We ran r2SCAN+rVV10 on a sheet of TiVS4 and found that its work function Φ is 6.03 eV. When L12 MnPt<sub>3</sub> is calculated with BLYP, the lowest zone-center optical phonon frequency (negative if imaginary) is 88.91 cm^-1. We ran WC on TaNbC2 (space group P4/mmm) (+0.75% uniaxial strain along [110]) and found that its mean density of states in a window of roughly ±0.2 eV centred on E<sub>F</sub> is 0.340 states/eV per atom, its ⟨v<sub>F</sub>⟩ is 8.520 10⁵ m/s, its E<sub>strain</sub> is 1.084 meV/atom and its tension-positive uniaxial stress is 4.291 GPa. We ran rev-vdW-DF2 on WSeTe (space group P-6m2) (+1% biaxial strain in the (0001) plane) and found that its V/N is 23.3 Å³ per atom. When BaSrHfTiO<sub>6</sub> (space group Cm, no. 8) (-2% uniaxial strain along [001]) is calculated with PET-MAD-S 1.6 (machine-learned potential), the E<sub>strain</sub> is 4.349 meV/atom and the tension-positive uniaxial stress is -5.286 GPa. When Ge<sub>6</sub>TeSe<sub>5</sub> (space group Cm, no. 8) (+2.4% uniaxial strain along [001], other dimensions held) is calculated with PBEsol, the E<sub>strain</sub> is 4.079 meV/atom and the tension-positive uniaxial stress is 2.524 GPa. We ran PBE on NaBiSeTe (space group P3m1, no. 156) and found that its V/N is 37.0 Å³ per atom. When A15 Mo<sub>3</sub>Os (+1.2% biaxial strain in the (001) plane) is calculated with PET-OMat-S (machine-learned potential) (remark: without LO-TO splitting), the highest Γ-point phonon frequency is 264 cm^-1.